formula & space group & system & theory & result \\
\hline
WS$_{3}$ & No. 191 & at 2 GPa & r2SCAN & calculated E$_{gap}$ 0.00 eV \\
Zn$_{3}$LuPAs$_{2}$ & No. 187 & +0.5% uniaxial strain along [0001] & rev-vdW-DF2 & harmonic average of the effective mass of holes over crystal directions 0.111 m_e; strain energy per atom 0.276 meV/atom; longitudinal stress in uniaxial tension (+) or compression (−) 0.690 GPa \\
VCoHfSi$_{2}$ & No. 119 & - & PBE & N(E$_{F}$) 0.603 states/eV per atom; spin polarization around the Fermi energy -13.09 %; largest atomic spin magnetic moment 0.804 μ_B \\
VTaO$_{5}$ & No. 10 & at 10 GPa & r2SCAN & calculated smallest direct gap 1.172 eV \\